Formula	Space group	Case	Theory	Remark	Result
Au2PdSn	I-4m2, tetragonal	(100) facet, film 8.2 angstroms in thickness	HSE06 hybrid DFT	doubtful	electronic density of states near the Fermi level (within about 0.2 eV) 0.375 states/eV per atom
AuNi3Zn2	P4/mmm, tetragonal	(101) facet, film 8.0 angstroms in thickness	r2SCAN meta-GGA	-	electronic density of states near the Fermi level (within about 0.2 eV) 0.589 states/eV per atom
Mg5Bi	-	(10-10) film, about 8 Å thick ({11-20} on the underlying hexagonal axes), with In for the outermost Mg	DFT-LDA	doubtful	electronic density of states near the Fermi level (within about 0.2 eV) 0.386 states/eV per atom
Mo3NbW2	Cmmm, orthorhombic	(010) facet, film 19.0 angstroms in thickness	r²SCAN+D3(BJ)-ATM	-	electronic density of states near the Fermi level (within about 0.2 eV) 0.792 states/eV per atom
Ti3VC2N2	C2/m	(010) surface, 4.5 Å film	mBEEF	doubtful: the average over energy may be far from the value at the Fermi level itself, and can even change the other way	electronic density of states near the Fermi level (within about 0.2 eV) 0.416 states/eV per atom
Ni2Pu2Sn	P4/mbm, tetragonal	(100) facet, film 10.5 angstroms in thickness	DFT-LDA	not the ground state	electronic density of states near the Fermi level (within about 0.2 eV) 3.537 states/eV per atom; DOS spin polarization near EF 85.86 %; maximum spin magnetic moment on a single atom 4.920 μB
BiCaCu	P6_3mc, hexagonal	(10-10) facet, film 15.9 angstroms in thickness	DFT (PBEsol)	-	electronic density of states near the Fermi level (within about 0.2 eV) 0.181 states/eV per atom
TiTa2Ge2	P4/mbm	(100) surface, 13.4 Å film	DFT (PBEsol)	-	electronic density of states near the Fermi level (within about 0.2 eV) 0.639 states/eV per atom
PdAuIn2	P-3m1	(10-10) surface, 14.5 Å film	BEEF-vdW	-	electronic density of states near the Fermi level (within about 0.2 eV) 0.411 states/eV per atom
Co8Fe	I4/mmm, tetragonal	-	optPBE-vdW	-	electronic density of states near the Fermi level (within about 0.2 eV) 1.064 states/eV per atom; DOS spin polarization near EF -71.07 %; maximum spin magnetic moment on a single atom 2.531 μB
CaPd2Sn	-	(100) film, about 8 Å thick (on the ordered crystal's own axes), with Pb for the outermost Sn	HSE06 hybrid DFT	-	electronic density of states near the Fermi level (within about 0.2 eV) 0.457 states/eV per atom
Al3Co2	R-3m, rhombohedral	(10-11) facet, film 9.4 angstroms in thickness	r2SCAN meta-GGA	-	electronic density of states near the Fermi level (within about 0.2 eV) 0.428 states/eV per atom; DOS spin polarization near EF -9.87 %; maximum spin magnetic moment on a single atom 1.841 μB
Au2CoPdSn4	C2/m, monoclinic	-	BLYP	-	electronic density of states near the Fermi level (within about 0.2 eV) 0.528 states/eV per atom
AlPd2SrZn	I-4m2, tetragonal	(100) facet, film 4.2 angstroms in thickness	rev-vdW-DF2	-	electronic density of states near the Fermi level (within about 0.2 eV) 0.334 states/eV per atom
Co2Mo	-	slab cut parallel to the (001) plane, t_film ≈ 8 Å, surface ∥ parent {0001}_hex	HSE06 hybrid DFT	-	electronic density of states near the Fermi level (within about 0.2 eV) 0.452 states/eV per atom; DOS spin polarization near EF 3.70 %; maximum spin magnetic moment on a single atom 1.998 μB
In2TaTi	P4/mmm, tetragonal	-	DFT (PBEsol)	-	electronic density of states near the Fermi level (within about 0.2 eV) 0.593 states/eV per atom; Fermi velocity averaged over the Fermi surface 3.818 10⁵ m/s; polycrystalline shear modulus in the Voigt-Reuss-Hill approximation 60.52 GPa; aggregate Young's modulus Y (VRH) 157.3 GPa; single-crystal elastic constant C11 254.3 GPa; single-crystal elastic constant C12 51.97 GPa
MgPt2Ti2	P4/mbm, tetragonal	(100) facet, film 11.3 angstroms in thickness	DFT (PBEsol)	-	electronic density of states near the Fermi level (within about 0.2 eV) 1.280 states/eV per atom
TiZnZr4	P4/mmm, tetragonal	(110) facet, film 4.4 angstroms in thickness	DFT-LDA	-	electronic density of states near the Fermi level (within about 0.2 eV) 1.357 states/eV per atom
SrLaO4	Cm	(010) surface, 8.1 Å film	r2SCAN meta-GGA	-	electronic density of states near the Fermi level (within about 0.2 eV) 1.134 states/eV per atom
CGeSi2	Cm, monoclinic	-	r2SCAN meta-GGA	-	electronic density of states near the Fermi level (within about 0.2 eV) 0.063 states/eV per atom
CoNi3Cu3	R3m	(11-20) surface, 3.7 Å film	r2SCAN meta-GGA	-	electronic density of states near the Fermi level (within about 0.2 eV) 0.651 states/eV per atom; DOS spin polarization near EF -57.71 %; maximum spin magnetic moment on a single atom 2.093 μB
Pt3Ge2Si2	C2/m	(001) surface, 14.9 Å film	r2SCAN meta-GGA	-	electronic density of states near the Fermi level (within about 0.2 eV) 0.365 states/eV per atom
Au4Ca2MgSr	R-3m, rhombohedral	-	r2SCAN meta-GGA	-	electronic density of states near the Fermi level (within about 0.2 eV) 0.559 states/eV per atom
Ir3CuZn4	I4/mmm	(100) surface, 8.4 Å film	r²SCAN+SOC	-	electronic density of states near the Fermi level (within about 0.2 eV) 0.522 states/eV per atom
AsCaFRh	P4/nmm, tetragonal	(101) facet, film 10.8 angstroms in thickness	HSE06 hybrid DFT	-	electronic density of states near the Fermi level (within about 0.2 eV) 0.123 states/eV per atom
NiSc6Zn5	Cmmm, orthorhombic	(010) facet, film 20.8 angstroms in thickness	r2SCAN meta-GGA	-	electronic density of states near the Fermi level (within about 0.2 eV) 0.703 states/eV per atom
Ag4Au5Ge	P4/mmm, tetragonal	-	MS-B86bl	-	electronic density of states near the Fermi level (within about 0.2 eV) 0.311 states/eV per atom
Ag3SF2	Immm	(010) surface, 7.3 Å film	DFT (PBEsol)	-	electronic density of states near the Fermi level (within about 0.2 eV) 0.254 states/eV per atom
Ga3NbTi4	I4/mcm, tetragonal	(101) facet, film 11.2 angstroms in thickness	DFT (PBEsol)	-	electronic density of states near the Fermi level (within about 0.2 eV) 1.148 states/eV per atom; DOS spin polarization near EF -5.66 %; maximum spin magnetic moment on a single atom 0.587 μB
Pt3V	P2_1/m, monoclinic	(001) facet, film 8.9 angstroms in thickness	r2SCAN meta-GGA	doubtful	electronic density of states near the Fermi level (within about 0.2 eV) 0.894 states/eV per atom; DOS spin polarization near EF 20.62 %; maximum spin magnetic moment on a single atom 1.624 μB
CrNi4	I4/m	(101) surface, 8.7 Å film	LDA (VWN)	-	electronic density of states near the Fermi level (within about 0.2 eV) 1.440 states/eV per atom
LaMg2Pt2	I4/mmm, tetragonal	(100) facet, film 8.1 angstroms in thickness	DFT-LDA	doubtful	electronic density of states near the Fermi level (within about 0.2 eV) 0.463 states/eV per atom